First-principles data

zinc blende AlN with P on 8.33% of the anion sites, stress-free, Al48P4N44 cell
functional: r2SCAN+rVV10
remark: not checked against measurements
relative energy (wurtzite phase = 0): 44.8 meV per formula unit

Sr/Ge co-substituted AlN in the layered hexagonal phase, kept flat, with cation-site fractions of 12.5% and 12.5%, respectively, relaxed lattice parameters and positions (zero stress), one Al₃₆Sr₆Ge₆N₄₈ SQS, no configurational averaging
functional: r2SCAN+rVV10
remark: not checked against measurements
relative energy (wurtzite phase = 0): 340.7 meV per formula unit